First-principles data

When Ag2ScSbO5 (C2/c) is calculated with r2SCAN+rVV10, the ρ is 6.32 g/cc, the formation energy ΔE_cp relative to the most competing phases is 32 meV per atom and the cohesive energy E_c is 4.84 eV atom⁻¹.

We ran r2SCAN on orthorhombic In4B (Cmmm) and found that its ρ is 6.91 g/cc, its cohesive energy E_c is 3.09 eV atom⁻¹ and its total DOS at the Fermi energy is 0.38 per eV per atom.

When triclinic PmTaBr8 (P-1) is calculated with r2SCAN+rVV10, the ρ is 4.80 g/cc and the formation energy ΔE_cp relative to the most competing phases is 42 meV per atom.

We ran PBEsol on ZrO2 (Pca21) and found that its ρ is 6.08 g/cc and its formation energy ΔE_cp relative to the most competing phases is 18 meV per atom. Experiment gives ZrO2 (phase not stated) a density of 5.68 g/cm³ (powder, 298 K).

We ran r2SCAN on cubic FePd6Sn (Fm-3m) and found that its ρ is 11.07 g/cc, its formation energy ΔE_cp relative to the most competing phases is 24 meV per atom, its cohesive energy E_c is 4.37 eV atom⁻¹ and its total DOS at the Fermi energy is 0.53 per eV per atom.

When monoclinic CoMnO2(BO3) (P2_1/c) is calculated with r2SCAN, the ρ is 5.08 g/cc, the formation energy ΔE_cp relative to the most competing phases is 44 meV per atom and the cohesive energy E_c is 5.46 eV atom⁻¹.

We ran r2SCAN on monoclinic Ni2CuSi2 (C2/c) and found that its ρ is 6.61 g/cc, its formation energy ΔE_cp relative to the most competing phases is 20 meV per atom, its cohesive energy E_c is 4.87 eV atom⁻¹ and its total DOS at the Fermi energy is 0.36 per eV per atom.

We ran r2SCAN+U on triclinic Ba2BiCoO5 (P-1) and found that its ρ is 6.74 g/cc and its formation energy ΔE_cp relative to the most competing phases is 31 meV per atom.